Calculated properties

We ran HSE06+D3 on the lead bismuth telluride PbBi$_{2}$Te$_{4}$ [R$\bar{3}$m, #166] and found that its calculated direct band gap is 0.77 eV, its volumetric mass density is 8.29 g/cm3 and its energy relative to competing phases is 2 meV atom⁻¹. Measurements on it find a density of 7.93 g/cm³ (trigonal, X-ray density).
We ran Boltzmann equation in the hybrid HSE06 on the strontium copper oxide Sr$_{2}$CuO$_{3}$ [Immm, #71] and found that its proportion of lattice thermal conductivity due to interband phonon tunnelling at 300 K (Boltzmann transport, HSE06) is 3.56 % and its mean relative phonon linewidth at 300 K (HSE06) is 2.3 %.
When the (0001) surface of LiBC [P63/mmc] is calculated with r²SCAN, the surface energy γ is 1.25 J/m².
We ran r2SCAN+rVV10, harmonic on the scandium bismuth selenide Sc$_{4}$Bi$_{3}$Se [P4/mmm, #123] (element: Se) and found that its RMS displacement of Se along one axis at 298 K (r2SCAN) is 0.095 angstrom.